hexagonal TaWS4 (P-6m2, No. 187), I dopant on a S site (next to 3 Ta), substituted fraction x = 1/16 by PET-OMat-S (machine-learned potential) (remark: doubtful: it includes the strain energy of another functional's geometry) -> substitution energy 0.7 eV